Simulation summary

## VW3(010) surface (Cmmm), film 8.9 angstroms in thickness
LDA results
work function: 4.72 eV

## molybdenum, thin (110)-oriented layer, about 9 Å thick, with iron in place of the outermost molybdenum
revPBE results
net spin moment: 1.28 μB/atom

## PdSi2Ti (P21/m)
PBE results
remark: doubtful: it includes the strain energy of another functional's geometry
ΔHf: -0.49 eV atom⁻¹

## Ga2AsBi (R3m), Te substituting for As, 1 in 13
r2SCAN results
remark: doubtful: it includes the strain energy of another functional's geometry
substitutional energy: 0.34 eV

## HfN2Nb(11-20) surface (P-6m2), film 7.6 angstroms in thickness
PBE results
mean NN distance: 2.126 Å
slab thickness between the outermost nuclei: 6.071 Å
shortest interatomic distance: 2.024 Å

## silicon disulfide (P42/nmc), two-dimensional structure, 3 monolayers
HSE06@PBE results
calculated band gap: 2.66 eV

## Bi2CaO4 (Imma)
r2SCAN results
unit-cell edge length a: 6.878 Å
cell length b: 7.074 Å
cell length c: 9.811 Å

## tantalum tetratelluride (P4/mcc)
PBE results
remark: doubtful: the k-mesh, or the interpolation on it, may be too coarse
highest zone-center phonon frequency of the computed cell: 171.6 1/cm

## Al4GaN5(100) surface (C2/m), film 16.8 angstroms in thickness
SevenNet-0 (machine-learned potential) results
E_surf: 3.56 J m-2

## Ag3CuI4 (P-43m)
PBEsol results
average volume per atom: 31.5 Å^3/atom

## NaO4TiW (P3m1)
r2SCAN+D3(BJ) results
average volume per atom: 10.7 Å^3/atom

## S2Se2SnZr (P3m1)
optB86b-vdW results
calculated maximum bandgap in the neighbourhood of the Fermi energy: 0.427 eV
calculated electronic gap between occupied and empty levels: 0.427 eV

## antimony, thin (0001)-oriented layer, about 7 Å thick, with tin in place of the outermost antimony
revPBE results
work function: 4.17 eV

## GeO4Si (Cmmm), O-site N (next to 1 Ge and 2 Si), 12.5% N doping, +2% biaxial strain in the (001) plane ({001} in the parent tetragonal cell)
PBEsol results
total spin magnetic moment of the cell: 1 Bohr magnetons

## Al2As3Ga(100) surface (I-4m2), film 6.0 angstroms in thickness
HSE06@PBE results
calculated band gap: 0.86 eV

## C3Si(11-20) surface (R3m), film 7.1 angstroms in thickness
PBE results
mean NN distance: 1.589 Å
slab thickness between the outermost nuclei: 5.935 Å
shortest interatomic distance: 1.433 Å